| compound | case | theory | remark | result |
|---|---|---|---|---|
| clean monoclinic HfO2(-111) | ordered monolayer of the sulfonic acid C8H18O3S (R-SO3H → RSO3* + H*, R = octyl, H* on a surface anion), 4.58 molecules per nm², 2 per cell | BEEF-vdW on rev-vdW-DF2 geometries | this kind of calculation missed its lab check; such changes were mostly too negative | work function change upon coating (vacuum level shift, no band bending) -0.55 eV |
| bare anatase TiO2(101) | ordered monolayer of the thiol C12H26S (R-SH → RS* + H*, R = dodecyl, H* on a surface anion), 2.58 molecules per nm², 1 per cell | BEEF-vdW on rev-vdW-DF2 geometries | this kind of calculation missed its lab check; such changes were mostly too negative; protons moved, so the layer isn't quite the equation's product | work function change upon coating (vacuum level shift, no band bending) -1.24 eV |
| clean alpha-Al2O3 (0001) | ordered monolayer of the sulfonic acid C12H26O3S (R-SO3H → RSO3* + H*, R = dodecyl, H* on a surface anion), 3.41 molecules per nm², 2 per cell | BEEF-vdW on rev-vdW-DF2 geometries | this kind of calculation missed its lab check; such changes were mostly too negative | work function change upon coating (vacuum level shift, no band bending) -0.07 eV |
| bare Cu(111) | ordered monolayer of the phosphonic acid C6H7O3P (R-PO(OH)2 → RPO3H* + ½ H2, R = phenyl), 5.21 molecules per nm², 2 per cell | BEEF-vdW on rev-vdW-DF2 geometries | this kind of calculation missed its lab check; such changes were mostly too negative | work function change upon coating -1.21 eV |